Computed values

Conduction electrons in majindeite (Mo3Mg2O8) was studied in r2SCAN+U with spin–orbit coupling (remark: The electrons are so heavy that they may hop rather than move in bands, which the calculation assumes), where its (S²σ/τ)_max at T = 300 K equals 13 ×10¹⁰ W/(m K² s), its (S²σ/τ)_max at T = 600 K equals 10 ×10¹⁰ W/(m K² s) and its (S²σ/τ)_max at T = 900 K equals 8.8 ×10¹⁰ W/(m K² s).
Conduction electrons in tetragonal ZrMgN2 (I41/amd) was studied in r2SCAN with spin–orbit coupling (remark: The undoped crystal's own electrons and holes change the coefficient by 10 μV/K or more up to 10¹⁸ per cm³ at 900 K, and the second set's often at heavier doping and lower temperature too. Those values hang on the gap, and on giving electrons and holes the same relaxation time. r2SCAN usually makes a gap too narrow. HSE06 gives these bands a gap of 1.57 eV), where its Seebeck coefficient at 600 K and a carrier concentration of 1e+18 cm⁻³ equals -464 uV/K, its Seebeck coefficient at 600 K and a carrier concentration of 1e+19 cm⁻³ equals -269 uV/K and its Seebeck coefficient at 600 K and a carrier concentration of 1e+20 cm⁻³ equals -104 uV/K.
Within DFT-r2SCAN, Mg4Nb2O9 (P-3c1) (at 600 K) is found to have a lattice contribution to the thermal conductivity parallel to a of 3.8 W/m-K, a κ_ph ∥ b of 3.8 W/m-K and a c-axis phonon thermal conductivity k_ph of 3.8 W/m-K.
Na4Al3Si3O12I (P-43n) was studied in DFT-r2SCAN, where its mean on-site force constant Φ_ii of Na equals 46 N/m, its mean on-site force constant Φ_ii of Al equals 490 N/m, its mean on-site force constant Φ_ii of Si equals 776 N/m, its mean on-site force constant Φ_ii of O equals 349 N/m and its mean on-site force constant Φ_ii of I equals 27 N/m.
Within DFT-r2SCAN, monoclinic Bi4Ba8O17 (Cm) is found to have an isotropic average of the electronic dielectric tensor of 4.99.
rhombohedral BaMnSe2O8 (R-3) (at 600 K) was studied in r2SCAN+U, where its frequency ω at which the normalized cumulative κ_L reaches 50% equals 48 cm^-1 and its frequency ω at which the normalized cumulative κ_L reaches 90% equals 162 cm^-1.
kyanite-type Al2GeO5 was studied in DFT-r2SCAN, where its u_rms(O) along a at 298 K equals 0.064 Å, its rms vibrational amplitude of O in the b direction at 298 K equals 0.065 Å and its 298 K rms displacement ⟨u_c²⟩^(1/2) of oxygen atoms equals 0.062 Å.
Within r2SCAN with spin–orbit coupling, conduction electrons in tetragonal BeAg2GeS4 (I-4) is found to have a Seebeck coefficient at 900 K and a carrier concentration of 1e+18 cm⁻³ of -546 uV/K, a Seebeck coefficient at 900 K and a carrier concentration of 1e+19 cm⁻³ of -354 uV/K, a Seebeck coefficient at 900 K and a carrier concentration of 1e+20 cm⁻³ of -200 uV/K and a Seebeck coefficient at 900 K and a carrier concentration of 1e+21 cm⁻³ of -90 uV/K.